DFT results

Cd4MgTe5 [R3m] by PBEsol => formation energy -0.47 eV/atom
Ba3P2O8 [R-3m] by LDA => formation energy -3.31 eV/atom [measured: formation enthalpy = -4174 kJ/mol (298.15 K)]
Ge2TeSe [Pmc21] by PBE (remark: doubtful: it includes the strain energy of another functional's geometry) => formation energy -0.12 eV/atom
Pb5Mg3O8 [Imm2] by SevenNet-0 (machine-learned potential) (remark: doubtful: it relaxed to a cell whose proportions differ from the given one's by over 8%) => formation energy -1.56 eV/atom
SnIn7Ag4 [P-43m] by PW91 => formation energy -0.03 eV/atom
Nb4AsP3 [P1] by PBEsol (remark: doubtful: it includes the strain energy of another functional's geometry) => formation energy -0.98 eV/atom
MnFe3B4 [Pm] by PBE => formation energy -0.41 eV/atom
Al2RhIr [P4/mmm] by revTPSS => formation energy -1.02 eV/atom
ordered W0.5Mo0.5N [Pmc2_1] by r²SCAN => formation energy -0.40 eV/atom
TlGaBi2 [P-4m2] by TPSS (remark: doubtful: it includes the strain energy of another functional's geometry) => formation energy 0.04 eV/atom
Zn3S2Se [I-4m2] by PET-OMat-S (machine-learned potential) => formation energy -0.78 eV/atom
ZrNbO4 [Pmc21] by WC (remark: doubtful: it includes the strain energy of another functional's geometry) => formation energy -3.07 eV/atom